## zinc titanium nitride (I-42d, No. 122)
DD-RSH-CAM results
theoretical maximum gap around the Fermi energy: 3.167 eV
theoretical HOMO-LUMO gap: 3.167 eV

## MgGa2Te4 (R-3m), sheet, 2 layers
HISS results
theoretical minimum direct energy gap: 1.105 eV

## Li3RuO4 (P2/c), Cl substituting for O (next to 5 Li and 1 Ru), 1 in 16
WC results
net spin magnetization integrated over the cell: 1 μB
maximum spin magnetic moment on a single atom: 1.657 μB

## MgSc3Pd2, (110) thin film, roughly 12 Å in thickness, outermost Mg sites occupied by Li
GAM results
electronic DOS in a window of about ±0.2 eV centered on the Fermi energy: 1.080 states/eV per atom

## V2Al3 (P4/m, No. 83), (100)-oriented surface, 9.0 Å thick layer
DFT-HSE06 results
theoretical band gap: 0.00 eV

## TaMoN (R3m, No. 160), (11-20)-oriented surface, 5.9 Å thick layer
BEEF-vdW results
electron work function: 3.60 eV

## alpha-V2O5 (Pmmn), H substituting for O (1-fold site), 5% H
HISS results
theoretical HOMO-LUMO gap: 3.272 eV
net spin magnetization integrated over the cell: 1 μB
maximum spin magnetic moment on a single atom: 0.762 μB

## KTcCl3 (Cc, No. 9), S at the Cl position (S(Cl)) (site 1 of 6), 1 out of 24
DFT (LDA) results
remark: doubtful: it includes the strain energy of another functional's geometry
substitution energy E_sub: 0.73 eV